Simulation summary

Formula & Symmetry & System & Functional & Remark & ⁸⁷Sr quadrupolar coupling constant C$_Q$ [MHz] & Voronoi spin population of the atom [electrons] \\
\hline
tetragonal SrTiO3 & I4/mcm & vacancy of Ti, charge -1, spin 1/2, about C1 symmetry, nucleus: Sr with 12 O at 2.49 to 2.90 Å, 2.49 Å from the atom with the most spin & r²SCAN on HSE06 geometries & this charge is never the stable one; the state is in doubt; some of the distortion may be the host's own & 24.6 & -0.001 \\